glassy InGaZnO4, O atom (bonded to 2 In and 1 Ga; 3.82 Å from the defect) at interstitial H (charge -1; as H on metal; nearest metals In at 1.8 Å, In at 1.8 Å, Ga at 2.7 Å, Ga at 3.1 Å and In at 3.2 Å) | r2SCAN (remark: not checked against measurements; a learned potential made the glass; usually not the lowest form at this charge; without the cell's charged background, about 0.2 eV higher per unit of positive charge; with the core hole its sign may differ) | O 1s binding energy shift in the initial-state approximation, relative to the O mean in the pristine film -0.61 eV | O 1s binding energy shift without final-state effects, relative to the same atom in the absence of the defect 0.04 eV
aqueous reaction in which water, with the aid of HF, breaks the Si-Cl bond on post-halogen-etch silicon (modeled as the cluster SiH2(SiH3)-Cl), 3 added explicit waters, c(etchant) = 1 mol/L, along the associative path | PBE0-D3(BJ)/SMD//B3LYP-D4 (remark: this method missed its lab check; the change with temperature is unreliable; rough, as its top isn't a saddle) | log10 k (Eyring, per bond, k in s⁻¹, 80 °C, 1 M etchant) 6.1
Cu2O(100) surface bearing 5.6 bridging OH groups per nm², representing the native oxide of copper, reaction Hf(NMe2)4 → Hf(NMe2)3* + NMe2* (Hf(NMe2)4 = tetrakis(dimethylamido)hafnium) at a full inhibitor layer of acetylacetone (enol) (bound by Hacac + OH* → C5H7O2* + H2O; 2.8 per nm²), 10 Pa gas pressure, 1.43 nm² cell | transition-state theory on HSE06-D3(BJ)//r2SCAN+rVV10 (remark: not checked against measurements; a higher saddle may lie on the way; an unconfirmed saddle; with estimated vibrations) | log10 of the forward rate constant from the adsorbed state (s⁻¹) at 250 °C -25.1
the gas-phase ion-pair formation e⁻ + GaFCl → GaCl⁺ + F⁻ + e⁻ | B2GP-PLYP-D3(BJ)//ωB97X-D3(BJ) (remark: not checked against measurements) | thermochemical onset at 0 K 9.58 eV
Me-amd transfer from adsorbed Al(CH3CH(CH2)CH3)2(Me-amd) to the Al/Co-terminated CoAl(110) surface (leaving adsorbed Al(CH3CH(CH2)CH3)2), Me-amd: N,N'-dimethylacetamidinate | harmonic transition-state theory on optB88-vdW//rev-vdW-DF2 (remark: the same calculation in rev-vdW-DF2 missed its lab check on barriers; the program warned about an electronic state) | decadic logarithm of the forward rate coefficient in s⁻¹ at 200 °C 11.3 | decadic logarithm of the forward rate coefficient in s⁻¹ at 300 °C 11.6 | decadic logarithm of the forward rate coefficient in s⁻¹ at 400 °C 11.8
biaxially strained (+1.5%) clean Si(001)-(2×1), reaction Ge (adatom) + Si (top layer) → Ge (top layer) + Si (adatom) (an adatom's exchange into the top layer), 2.44 nm² slab cell | r2SCAN+rVV10 (remark: a bare dimer is flat rather than buckled in some state; on this stretched face a flat dimer may be lower) | change in zero-point energy on reaction 0.00 eV
α-cristobalite SiO2(101) surface with 4.9 single silanol groups per nm², adsorbed product of the step O-Zr(NMe2)3* + H2O → O-Zr(NMe2)2(OH)* + HNMe2 (earlier: Zr(NMe2)4 binds at O-H and loses NMe2 as HNMe2), coverage 0.61 × 10¹⁴ cm⁻² | r2SCAN on r2SCAN+rVV10 geometries (remark: the product may have lower forms) | vacuum level (VL) shift due to the adsorbate, referenced to the adsorbate-free surface -0.69 eV
amorphous In-Ga-Zn oxide (In:Ga:Zn = 4:1:1), Ga atom (bonded to 4 O and 1 H; to 6 O without the defect; 1.74 Å from the defect) at an O vacancy holding one H (charge -1; as H on metal; the missing O was bonded to 2 In, 1 Ga and 1 Zn; nearest metals Zn at 1.8 Å, In at 1.8 Å, Zn at 2.5 Å, In at 2.7 Å and In at 3.5 Å) | HSE06 on r2SCAN geometries (remark: such values missed their lab check; a learned potential made the glass; it may ionize in a larger cell; metals trap two of the electrons, and in HSE06 such forms are almost never as stable as charge +1) | gallium-71 quadrupolar coupling C_Q -19.1 MHz
RuCp2 adsorbed on bare β-Mo2N(001), molecular adsorption, coverage 0.69 nm⁻² | r2SCAN+rVV10 (remark: partly dissociated, with a bond stretched by over 18%; the surface is metastable, as it has a lower form; a bond of the surface opens) | largest change in C–C bond distance upon adsorption 0.062 Å
tin at the [1-10] tilt Σ11 (113) symmetric coincidence-site-lattice grain boundary in FCC Rh, Rh-site substitution at the site of greatest compression, GB area per solute 0.84 nm² | r2SCAN (remark: this method missed its lab check) | segregation energy relative to a substitutional site in bulk Rh (negative = favorable segregation) 0.05 eV
wurtzite Al0.67Sc0.33N with Y on 2.08% of the cation sites, stress-free, one quasi-random Al31Sc16YN48 cell, single domain | LDA (remark: not checked against measurements) | C11 303 GPa | C12 158 GPa | C13 142 GPa | C33 183 GPa | C44 101 GPa
the reaction RhCl3* + AlH2* → AlH2Cl* + RhCl2* on Al/Rh-terminated RhAl(110) | RPBE//rev-vdW-DF2 (remark: this method puts whole depositions too far uphill) | ΔE of reaction with adsorbates at infinite separation -1.79 eV
monoclinic zirconium(IV) oxide, zirconium-site tantalum (Ta_Zr), each chemical potential set to the energy per atom of the pure element | HSE06 (remark: a lower state may be missing; a hybrid suits this metal reservoir poorly; not checked against measurements) | defect formation energy at mid-gap 1.26 eV | lowest-formation-energy charge state at midgap 1 e | defect formation energy at the valence band maximum (q = +1) -1.37 eV | defect formation energy at the valence band maximum (q = 0) 3.26 eV | defect formation energy at the valence band maximum (q = -1) 8.28 eV
amorphous In-Ga mixed oxide with a molar In-to-Ga ratio of 1:1, O atom (bonded to 3 In; to 4 In and 1 Ga without the defect; 3.12 Å from the defect) at interstitial H (charge +1; as a hydroxyl; nearest metals Ga at 2.4 Å, In at 2.7 Å, Ga at 3.0 Å, Ga at 3.0 Å and In at 3.1 Å) | r2SCAN (remark: such values missed their lab check; a learned potential made the glass) | ¹⁷O quadrupole coupling C_Q (eQV_zz/h) 5.54 MHz | asymmetry parameter η of the electric field gradient tensor 0.70
HfN (Fm-3m), Ag on N's site | r2SCAN (remark: not checked against measurements) | Ag impurity formation energy, referenced to bulk Ag and N2 9.01 eV
body-centred cubic W(110) / N / body-centred cubic W(110) stack with N at 3.5 × 10¹⁴ cm⁻², layers listed bottom to top, close-packed directions aligned | PBEsol + Landauer transport (remark: the same calculation in r2SCAN missed its lab check on sharp joins of pure metals; an idealized interface) | specific resistance (resistance × area) 0.620 fΩ m² | mean probability of electron backscattering at the interface 35.6 % | specific Landauer conductance (per unit area) 0.5734 ×10¹⁵ S/m²
ring-opening reaction of cyclo[C(CH3)(NCH3)N(CH3)Si]* to adsorbed SiC(CH3)(NCH3)2 over Ru(10-11) | r2SCAN+rVV10//rev-vdW-DF2 (remark: not checked against measurements; a pose with a barely broken bond is lower) | ΔE of reaction with adsorbates at infinite separation 0.63 eV
isolated neutral Ne–Al diatomic system, zero of energy at infinitely separated atoms, lowest electronic state obtained | scalar-relativistic CCSD(T) (remark: not checked against measurements; the basis may hold a barely bound electron too tightly) | interaction potential at an internuclear distance of 0.125 Å 6875.0 eV
gas-phase dissociation AlH2(nPr) → AlH2 + nPr | PBE0-D3(BJ)//ωB97X-D3(BJ) (remark: not checked against measurements) | bond cleavage energy at 0 K 3.10 eV
HCOOH* dissociation into HCO* and OH* on Br-precovered Mo(110) (5.3 Br/nm²), simulation cell of 1.12 nm² in the surface plane | harmonic transition-state theory on RPBE//rev-vdW-DF2 (remark: the layer rearranges into a higher form than its reference, and a lower one may exist; the reactant is unbound in this method, so this means little) | decadic logarithm of the forward rate coefficient in s⁻¹ at 200 °C 10.4 | decadic logarithm of the forward rate coefficient in s⁻¹ at 300 °C 10.9 | decadic logarithm of the forward rate coefficient in s⁻¹ at 400 °C 11.2
bare (100)-oriented silicon surface with asymmetric dimers in a primitive (2×2) pattern, O atom (bonded to C; O-C 1.18 Å) of intact adsorbed Co(CO)3(NO), coverage 0.85 × 10¹⁴ cm⁻² | r2SCAN ΔSCF on r2SCAN+rVV10 geometries (remark: not checked against measurements) | O 1s binding-energy shift excluding final-state relaxation, relative to O bound to C in gaseous Co(CO)3(NO) -0.74 eV
Cl substituting for Al at the Σ5 (210)[001] symmetric tilt grain boundary in CsCl-type NiAl, 1.36 solute atoms per nm² | r2SCAN | closest Cl-Ni approach 2.23 Å | net atomic charge of the Cl solute from Bader analysis -0.62 e | expansion normal to the boundary relative to the clean boundary 0.05 Å
bare Ir(111), Cl atom (in Cl2Si; bonded to Si) of reacted SiH2Cl2 (split into Cl2Si (on Ir) and 2 × H (on Ir)), coverage 0.98 per nm² | r2SCAN ΔSCF on r2SCAN+rVV10 geometries (remark: its lab check passed, but had no case like this; other products may be lower) | Cl 2p3/2 core-electron binding energy (CEBE) from EF on a scale anchored to one measured line 199.07 eV
oxygen vacancy with 2 incorporated hydrogen atoms near the interface of amorphous Al2O3 on amorphous SiO2, a-Al2O3 side of interface 1, d = 1.2 Å | r2SCAN (remark: one site in one model; the defect moves or rebonds away from this site; not checked against measurements) | energy released on binding 2 free H atoms at constant charge +1 4.18 eV